- HfZrO4 (space group Pc), La on Hf's site next to a vacancy of O, polar orthorhombic phase, Hf and Zr in alternate (001) planes, charge -2, spin 1/2, on the O site with 2 Hf and 1 Zr at a mean 2.11 Å, about C1 symmetry, nucleus: Zr with 7 O at 2.00 to 2.29 Å, with the most spin: PBEsol on HSE06 geometries N↑ − N↓ in the atom's Voronoi cell 0.193 electrons
- polar orthorhombic hafnia (space group Pca2$_{1}$, no. 29), F-vacancy pair (F$_{O}$–Va$_{O}$), charge 0, spin 1/2, on the O site with 3 Hf at a mean 2.10 Å and the O site with 4 Hf at a mean 2.18 Å, about C1 symmetry, nucleus: Hf with 5 O at 2.05 to 2.33 Å and 1 F at 2.33 Å, with the most spin: PBEsol on HSE06 geometries (remark: the electron may be partly the host's own) N↑ − N↓ in the atom's Voronoi cell 0.218 electrons
- silicon, Au-Mn pair (Au$_{Si}$–Mn$_{i}$), charge 0, spin 2, about Cs symmetry, nucleus: Si with 4 Si at 2.32 to 2.43 Å and 1 Mn at 2.50 Å, 2.5 Å from the atom with the most spin: PBEsol on HSE06 geometries (remark: sensitive to the k-mesh) N↑ − N↓ in the atom's Voronoi cell 0.100 electrons
- 4H-silicon carbide (space group P6$_{3}$mc, no. 186), pair made of Si-site vanadium and a vacant C site, 4H polytype, charge +1, spin 1, on the hexagonal site of C and the hexagonal site of Si, about C3v symmetry, nucleus: V with 3 C at 2.01 to 2.02 Å, part of the defect and with the most spin: DD-PBE0 on HSE06 geometries N↑ − N↓ in the atom's Voronoi cell 1.668 electrons
- m-zirconium dioxide, Hf-Mg pair (Hf$_{Zr}$–Mg$_{Zr}$), charge -1, spin 1/2, about C1 symmetry, nucleus: Hf with 7 O at 2.05 to 2.23 Å, part of the defect, 2.23 Å from the atom with the most spin: PBEsol on HSE06 geometries (remark: this charge is never the stable one) N↑ − N↓ in the atom's Voronoi cell -0.011 electrons
- α-aluminum oxide (space group R-3c, no. 167), Al-site Mo, charge +2, spin 1/2, about C1 symmetry, nucleus: Mo with 6 O at 1.81 to 2.02 Å, part of the defect and with the most spin: HSE N↑ − N↓ in the atom's Voronoi cell 0.784 electrons, spin-up minus spin-down s occupation in the atom's PAW sphere 0.003 electrons, d-projected spin magnetization within the atom's PAW sphere 0.747 electrons, f-projected spin magnetization within the atom's PAW sphere 0.001 electrons